Calculated properties

crystal  symmetry  system  method  remark  result
Pd₃CuAl intermetallic  Cmmm  -  r2SCAN  -  bulk modulus K 177 GPa
FeCo₅ intermetallic  Cmmm  (131) surface plane  PET-MAD, on structures that it relaxed and DFT didn't  on (131), next to Co and Fe  MLIP energy of adjacent coadsorbed H₂O fragments (MLIP-relaxed structures) -1.75 eV